Calculated properties

a mean-field microkinetic model on r²SCAN+rVV10//rev-vdW-DF2 (worse than guessing on published processes) run on Co(CO)3(NO)/H2O thermal ALD process for Co on Co(0001), doses: 10 Pa for 2 s then 100 Pa for 10 s, with 5 s purges (remark: this model missed its lab check; the model has no sink for the precursor's carbon, so any that stays limits growth; self-limited growth, with solid CoN (which is unstable to its elements at 300 °C, and so stands for an impure film) favoured) finished: net Co atom uptake per ALD cycle at 200 °C = 28 atoms/nm²
a mean-field microkinetic model on optB88-vdW//rev-vdW-DF2 (worse than guessing on published processes) run on thermal ALD of CoSi2 on Co/Si-terminated CoSi2(110) from Co(EtCp)2, then Si2H6, doses: 10 Pa for 2 s then 100 Pa for 10 s, with 5 s purges (remark: this model missed its lab check; growth from the precursor alone may be false; the model has no sink for the precursor's carbon, so any that stays limits growth; no growth of CoSi2, with solid SiC favoured; that may be false, as this functional puts deposition too far uphill) finished: net Co atom uptake per ALD cycle at 100 °C = 0.00 atoms/nm², net Si atom uptake per ALD cycle at 100 °C = 0.00 atoms/nm²